| crystal | symmetry | functional | result | experiment |
|---|---|---|---|---|
| FeH2P2O7 | C2/c | HSE06 | maximum absolute local magnetic moment on Fe (atomic-sphere integration) 3.43 μB | - |
| CoCuSe4 | P2_1/c | HSE06 | maximum absolute local magnetic moment on Co (atomic-sphere integration) 1.02 μB; maximum absolute local magnetic moment on Cu (atomic-sphere integration) 0.12 μB; maximum absolute local magnetic moment on Se (atomic-sphere integration) 0.12 μB | - |
| akatoreite (Mn9Al2Si8O32H8) | - | HSE06 | maximum absolute local magnetic moment on Mn (atomic-sphere integration) 4.27 μB | - |
| RbGeVI6 | P312 | HSE06 | maximum absolute local magnetic moment on V (atomic-sphere integration) 1.98 μB | - |
| PbCo3(CO3)4 | R32 | HSE06 | maximum absolute local magnetic moment on Co (atomic-sphere integration) 2.64 μB | - |
| GdVP2O8 | C2 | HSE06 | maximum absolute local magnetic moment on Gd (atomic-sphere integration) 6.89 μB; maximum absolute local magnetic moment on V (atomic-sphere integration) 1.51 μB | - |
| SnTa3P6O24 | R3 | HSE06 | maximum absolute local magnetic moment on Ta (atomic-sphere integration) 0.39 μB | - |
| NiCsBr4 | C2/m | HSE06 | maximum absolute local magnetic moment on Ni (atomic-sphere integration) 1.37 μB; maximum absolute local magnetic moment on Br (atomic-sphere integration) 0.15 μB | - |
| ZnCsF4 | C2/c | HSE06 | maximum absolute local magnetic moment on Zn (atomic-sphere integration) 0.31 μB; maximum absolute local magnetic moment on F (atomic-sphere integration) 0.18 μB | - |
| PaTe2Br2 | C2/m | HSE06 | maximum absolute local magnetic moment on Pa (atomic-sphere integration) 0.92 μB | - |
| PaCdF6 | Fm-3m | HSE06 | maximum absolute local magnetic moment on Pa (atomic-sphere integration) 0.79 μB | - |
| KHg2MnCl8 | P-1 | HSE06 | maximum absolute local magnetic moment on Mn (atomic-sphere integration) 3.72 μB | - |
| PtCu2Y2SrBa2O10 | C2/m | HSE06 | maximum absolute local magnetic moment on Cu (atomic-sphere integration) 0.70 μB | - |
| MoRb3H7 | Fmm2 | HSE06 | maximum absolute local magnetic moment on Mo (atomic-sphere integration) 0.78 μB | - |
| HfCeF7 | P2_1 | HSE06 | maximum absolute local magnetic moment on Ce (atomic-sphere integration) 0.94 μB | - |
| Mn2V3O8 | C2/m | HSE06 | maximum absolute local magnetic moment on Mn (atomic-sphere integration) 4.17 μB; maximum absolute local magnetic moment on V (atomic-sphere integration) 0.81 μB | - |
| PaNiSrS3 | Cmcm | HSE06 | maximum absolute local magnetic moment on Pa (atomic-sphere integration) 0.69 μB | - |
| CoPbCsCl5 | C2/c | HSE06 | maximum absolute local magnetic moment on Co (atomic-sphere integration) 2.61 μB | - |
| Zn2CuSrF8 | Cmmm | HSE06 | maximum absolute local magnetic moment on Cu (atomic-sphere integration) 0.84 μB | - |
| RuFeSr3O7 | I4mm | HSE06 | maximum absolute local magnetic moment on Fe (atomic-sphere integration) 3.89 μB; maximum absolute local magnetic moment on Ru (atomic-sphere integration) 1.45 μB; maximum absolute local magnetic moment on O (atomic-sphere integration) 0.29 μB | - |
| NpFeRa2O6 | I4/mmm | HSE06 | maximum absolute local magnetic moment on Fe (atomic-sphere integration) 3.39 μB; maximum absolute local magnetic moment on Np (atomic-sphere integration) 1.18 μB | - |
| NaLiUF6 | P42nm | HSE06 | maximum absolute local magnetic moment on U (atomic-sphere integration) 1.66 μB | - |
| TiSrF5 | C2/c | HSE06 | maximum absolute local magnetic moment on Ti (atomic-sphere integration) 0.70 μB | - |
| ZnFeF5 | P21/c | HSE06 | maximum absolute local magnetic moment on Fe (atomic-sphere integration) 4.08 μB; maximum absolute local magnetic moment on F (atomic-sphere integration) 0.10 μB | - |
| RhSc7Cl12 | R-3 | HSE06 | maximum absolute local magnetic moment on Sc (atomic-sphere integration) 0.57 μB | - |
| Cs2NaFeF6 | Fm-3m | HSE06 | maximum absolute local magnetic moment on Fe (atomic-sphere integration) 4.14 μB | - |
| Cu7Y4O16 | P-1 | HSE06 | maximum absolute local magnetic moment on Cu (atomic-sphere integration) 0.70 μB | - |
| FeMnCsCl6 | P312 | HSE06 | maximum absolute local magnetic moment on Mn (atomic-sphere integration) 4.48 μB; maximum absolute local magnetic moment on Fe (atomic-sphere integration) 4.12 μB | - |
| AgPbF4 | I4/mcm | HSE06 | maximum absolute local magnetic moment on Ag (atomic-sphere integration) 0.61 μB | - |
| perovskite MnYO3 | - | HSE06 | maximum absolute local magnetic moment on Mn (atomic-sphere integration) 3.33 μB | ordered moment = 3.1 μB (orthorhombic, for Mn, helical magnetic structure, neutron diffraction) |
| CrCaF6 | Fm-3m | HSE06 | maximum absolute local magnetic moment on Cr (atomic-sphere integration) 1.63 μB | - |
| SrYB2O6 | C2/c | HSE06 | maximum absolute local magnetic moment on O (atomic-sphere integration) 0.17 μB | - |